Simulation summary

Task: estimate the PET-OMat-S (machine-learned potential) result for Mg2HgZnSe3S (Cm).
Answer: E_form -0.9 eV/atom

Q: What does rev-vdW-DF2 give for Ta4CrMo5C4N6 (P3m1) (large pair separation)?
A: The mean density of states in a window of roughly ±0.4 eV centred on EF is 0.273 states/eV per atom.

Q: What does r²SCAN give for a Sn atom occupying an In lattice site in scandium indium telluride Sc10In3Te3 (P-62m) (1 of 6 replaced)?
A: The mean density of states in a window of roughly ±0.4 eV centred on EF is 0.778 states/eV per atom.

Task: estimate the r²SCAN result for a C atom occupying a N lattice site (site 5 of 7) in hafnium zirconium titanium nitride Hf3Zr3TiN7 (I4mm) (7.14% C doping).
Answer: cell length a 3.204 Å, lattice constant c 31.68 Å, average distance from the impurity site to the 6 nearest atoms 2.269 Å and relative variation of the volume per atom 0.551 %

Task: estimate the r²SCAN result for the (1 0 0) facet of Ba-Mg-Ag compound BaMgAg (I4/mmm) (film 9.4 angstroms in thickness) (remark: doubtful).
Answer: mean density of states in a window of roughly ±0.2 eV centred on EF 0.625 states/eV per atom

Q: What does r²SCAN give for a Ga atom occupying an Al lattice site (site 3 of 3) in Ru-Ni-Al compound RuNi4Al5 (P4/mmm) (1 of 20 replaced)?
A: The cell length a is 2.920 Å, the lattice constant c is 14.20 Å, the average distance from the impurity site to the 14 nearest atoms is 2.662 Å and the relative variation of the volume per atom is 0.060 %.

Task: estimate the PBEsol result for MnNi6Ga (P-6m2).
Answer: magnetic moment per atom 0.6 μB per atom

Q: What does HSE06 give for a neutral F vacancy defect (site 3 of 3) in cesium scandium fluoride CsSc2F7 (Cmmm) (30-atom supercell) (remark: doubtful: the run may have ended in a false, metastable or unconverged electronic or spin state)?
A: The theoretical widest DOS gap near the Fermi level EF is 7.870 eV, the theoretical HOMO-LUMO gap is 0.000 eV and the maximum atom-resolved spin moment is 0.162 μ_B.